r2SCAN+rVV10 run on ordered In0.5Ga0.5Te0.5Se0.5 (space group P63mc, hexagonal) finished: density = 5.45 g/cm³, energy above competing phases = 29 meV/atom, cohesive energy = 3.25 eV/atom
r2SCAN run on PtCd21Se22(001) surface (space group P-1, triclinic) finished: ionization energy = 5.36 eV